First-principles data

Q: What does r²SCAN with HSE06 band edges give for Sr vacancy in Sr2ScGaO5 (space group Ima2) (remark: further charges may be stable)?
A: The emission width at 300 K (electron capture at charge -1) is 0.69 eV.

Task: estimate the HSE06 result for H_i in ordered CuInTe1.5S0.5 (space group C2).
Answer: transition level above valence band (+1/-1) 0.73 eV and transition level below conduction band (+1/-1) 0.26 eV

Q: What does r²SCAN+rVV10 give for an ordered Sb2Se0.75S2.25(001) slab (space group P-1) (terminated by Se over S, 2 Sb, 2 S and Se, from the bulk band edges)?
A: The electron affinity is 4.19 eV.

Task: estimate the r²SCAN with HSE06 band edges result for C_N in CaMg2N2 (calcium magnesium nitride) (space group P-3m1).
Answer: emission width at 300 K (electron capture at charge 0) 0.50 eV

Task: estimate the r²SCAN+rVV10 with HSE06 band edges result for Vac_S in orthorhombic germanium(II) sulfide (growth conditions giving the lowest defect formation energy) (remark: further charges may be stable).
Answer: formation energy with Fermi level in mid gap 1.83 eV

Q: What does r2SCAN give for the (101) surface of UFe8Al4 (space group I4/mmm) (ending in UFe2Al2 over Fe)?
A: The work function is 3.98 eV.

Q: What does r²SCAN with HSE06 band edges give for F_S in BaCuScS3 (space group Cmcm) (direct coordinates 0 0.94 0.25, Wyckoff symbol 4c)?
A: The transition level above valence band (+1/0) is 1.74 eV and the transition level below conduction band (+1/0) is 0.03 eV.

Q: What does HSE06 give for the (110) surface of NiSeO3 (nickel(II) selenite) (space group Pnma) (terminated by half a plane of Se2O2 over O, from the bulk band edges)?
A: The ionization potential is 7.42 eV.

Q: What does r2SCAN give for the (112) surface of UCoGa5 (space group P4/mmm) (ending in 2 Ga over UCoGa)?
A: The moment within spheres of topmost atoms (Co) is 1.08 μB and the moment within spheres of topmost atoms (U) is 2.43 μB.

Task: estimate the r2SCAN result for the (001) surface of VZn3 (space group P4/mmm) (ending in VZn over 2 Zn and, on the other side, ending in 2 Zn over VZn).
Answer: mean surface energy 1.57 J/m² and mean tensile surface stress averaged over directions 0.6 N/m

Task: estimate the HSE06 result for a kesterite Cu2BeSnSe4(103) slab (terminated by half a plane of Sn over Se, from the bulk band edges).
Answer: ionization potential 5.48 eV

Q: What does r2SCAN give for a Pd3Pt2Ag(101) slab (space group P4/mmm) (terminated by PdPt over PdAg)?
A: The outer atoms move out from slab middle (Pd) is -0.13 Å and the outer atoms move out from slab middle (Pt) is -0.24 Å.